First-principles data

theta-Al2O3 (space group C2/m), Hf on Al's site next to interstitial H, charge -1, Cs symmetry, local vibrational mode: the 3rd highest of 3 / PBEsol at r²SCAN's lattice / harmonic wavenumber (100-site cell, one k-point): 1272 cm-1
MoN (space group #62), vacancy-mediated tantalum diffusion, substituting for Mo, with an Mo vacancy partner, cell setting b < c < a / RPBE on r²SCAN geometries (remark: not checked against measurements; the perfect host can distort, which makes this less sure) / solute-vacancy binding energy (positive if they attract): 0.28 eV
2H-WSe2 (P63/mmc) with Cl on 6.25% of the Se sites (2.0×10²¹ cm⁻³), bulk layered crystal, periodic array of neutral dopants, at the undoped r2SCAN+rVV10 lattice, no spin-orbit coupling / TASK on r²SCAN+rVV10 geometries (remark: not checked against measurements) / share of the conduction band edge on Cl: 2.2 % / spin splitting of the conduction band edge (minority minus majority): -0.010 eV
a single In adatom at an A step (with a square microfacet) of Rh(111) / GGA-PBEsol (remark: the same calculation in r2SCAN+rVV10 missed its lab check on barriers) / hopping barrier on the upper terrace: 0.083 eV / hopping barrier along the step's foot: 0.381 eV / barrier for descending the step by a hop, from its upper edge: 0.306 eV / Ehrlich-Schwoebel barrier by a hop (descent saddle less terrace saddle): 0.260 eV / barrier for descending the step by exchange, from its upper edge: 0.870 eV / Ehrlich-Schwoebel barrier by exchange (descent saddle less terrace saddle): 0.824 eV
amorphous oxide of In and Ga in the atomic ratio 1:2, In atom (bonded to 5 O at 2.10 to 2.21 Å), defect-free, melt-quenched sample 8 / HSE06 on r²SCAN geometries (remark: such values missed their lab check, which had only other elements; a learned potential made the glass) / quadrupole coupling C_Q of ¹¹⁵In: -203 MHz
amorphous SiO2 bearing 4.1 OH groups per square nanometer, O atom (bonded to C and Hf; accepting an H bond from O; one of 4 alike) of intact adsorbed Hf(OiPr)4, adsorbed at an areal density of 0.34/nm² / HSE06 ΔSCF on r²SCAN+rVV10 geometries (remark: its lab check passed, but had no case like this; one small patch, and a learned potential made the glass; the surface is metastable, as it has a lower form; at best metastable, as a reacted form is lower) / core-level O 1s binding energy (from the vacuum level of the adsorbate-free surface, calibrated to one measured line): 536.32 eV / core-level O 1s binding-energy shift (relative to the substrate's own line): -1.85 eV
bare Co(0001) slab, W atom (bonded to 5 Cl, and to 4 Co of the surface) of intact adsorbed WCl5, adsorbed at an areal density of 1.19/nm² / PBEsol ΔSCF on r²SCAN+rVV10 geometries (remark: not checked against measurements; about the mean of a spin-split line; less sure for a transition metal in a compound) / core-level W 4f7/2 binding-energy shift (relative to W bonded to 6 F in gaseous WF6, after adding the adsorbate-free surface's work function): -7.90 eV
individual Mg adatom at the Cu(111) B-step with triangular microfacets / transition-state theory on PBEsol with r²SCAN+rVV10's prefactor (remark: the same calculation in r2SCAN+rVV10 missed its lab check on barriers; only a scale, as the barrier is under 3 kT) / rate per path of hopping on the terrace (25 °C): 8e+11 s⁻¹ / rate per path of hopping on the terrace (100 °C): 9.5e+11 s⁻¹ / rate per path of hopping on the terrace (250 °C): 1.2e+12 s⁻¹ / rate per path of hopping on the terrace (400 °C): 1.3e+12 s⁻¹
O vacancy in the vicinity of the a-HfO2/a-La2O3 interface, 5.4 Å from interface 1 in a-HfO2, coordinated by 3 Hf, E_F at the a-La2O3 VBM, chemical potential referenced to O2 molecules / HSE06 (remark: one site in one model; not converged with the cell's size; a lower structure may be missing; not checked against measurements) / formation energy (charge +2): -1.77 eV
niobium interstitial embedded in the layer of an unsupported 2H-WS2 monolayer / r²SCAN+rVV10 + spin-orbit coupling (remark: the same atoms are lower as another defect; such values missed their lab check) / transition level above valence band (+1/0): 0.03 eV / transition level below conduction band (+1/0): 1.68 eV / transition level relative to the vacuum level (+1/0): -5.69 eV / transition level above valence band (0/-1): 1.01 eV / transition level below conduction band (0/-1): 0.70 eV / transition level relative to the vacuum level (0/-1): -4.71 eV
β-Si3N4(0001) surface with 6.0 NH2 and 6.0 NH groups per nm², I atom (in I3Si; bonded to Si; one of 3 alike) of the adsorbed product of the step N-H* + SiI4 → N-SiI3* + HI, adsorbed at an areal density of 0.67/nm² / HSE06 ΔSCF on r²SCAN+rVV10 geometries (remark: not checked against measurements; the product may have lower forms) / core-level I 3d5/2 binding-energy shift (relative to I bonded to Si in gaseous SiI4): -1.92 eV
amorphous oxide of In and Zn in the atomic ratio 1:5, O atom (bonded to 1 In and 3 Zn at 1.93 to 2.23 Å), defect-free, melt-quenched sample 4 / HSE06 on r²SCAN geometries (remark: such values missed their lab check; a learned potential made the glass; the sign means little, as η is near 1) / quadrupole coupling C_Q of ¹⁷O: -2.56 MHz
(0001)-oriented wurtzite AlN between short-circuited (110)-oriented TiC electrodes, 8 cation planes thick, rock-salt TiC strained to fit the film, single domain, at the interface that the polarization points away from / r²SCAN+rVV10 (remark: not checked against measurements; an electrode reconstructed; an interface reacted) / distance from the film's outermost cations to the electrode's first plane: 2.24 Å / buckling of the electrode's first plane: 1.62 Å / Bader charge of the nearer half of the electrode: 3.54 e/nm² / mean Bader charge of the film's outermost N: -2.10 e / greatest height of the film's N beyond its outermost cations: 2.68 Å
rutile GeO2 (space group P42/mnm), As on Ge's site next to interstitial H, charge +1, spin 1/2, about C1 symmetry, nucleus: O with 2 Ge at 1.88 to 1.89 Å and 1 As at 1.92 Å, 1.92 Å from the atom with the most spin / DD-PBE0 on HSE06 geometries (remark: this charge is never the stable one) / isotropic ¹⁷O hyperfine coupling a: -118 MHz / axial ¹⁷O hyperfine coupling b (A∥ = a + 2b): -14.2 MHz / quadrupole coupling eQVzz/h of ¹⁷O: 8.16 MHz / net spin on the atom (in its Voronoi cell): 0.089 electrons
H3O⁺-mediated Si–O bond hydrolysis in SiF3–OSiH3 (SiO2 cluster model) in aqueous solution, extra explicit waters: 2, etchant: 1 M, mechanism: associative / B3LYP-D4/C-PCM (remark: this method missed its lab check; probably too high, as the hydronium must stay beside the bond) / Gibbs energy rise at 25 °C (between the two points that set ωB97M-V's barrier): 68.0 kJ/mol
c-BN, manganese-for-boron substitution (Mn(B)), M_tot = 1 μ_B at q = +1, M_tot = 2 μ_B at q = 0, metastable state at q = 0 / r²SCAN + one-dimensional multiphonon theory with HSE06 coupling (remark: a lower electronic state was found; other routes probably dominate; such values missed their lab check badly, and real capture can be far faster) / direct multiphonon capture cross-section at 300 K (hole capture at charge 0): 5.5e-20 cm²